formula & symmetry & functional & remark & result \\
\hline
Hf3Sc3Ru4Ga2 & I4/mmm & PET-OMAD-S (machine-learned potential) & - & polycrystalline shear modulus in the Voigt-Reuss-Hill approximation 73.20 GPa; isotropic Young's modulus in the Voigt–Reuss–Hill (VRH) scheme 186.8 GPa; highest Γ-point phonon frequency of the simulation cell 287.0 1/cm; mixing enthalpy with respect to P4/mmm Sc$_{3}$Ru$_{2}$Ga and P4/mmm Hf$_{3}$Ru$_{2}$Ga -45.02 meV atom⁻¹; ν$_{VRH}$ 0.276; aggregate compressional wave velocity V$_{P}$ 4.870 km/s \\
Rb4SSe & R-3m & PET-MAD-S 1.6 (machine-learned potential) & without LO-TO splitting & highest-frequency Γ mode without LO–TO splitting 161 1/cm \\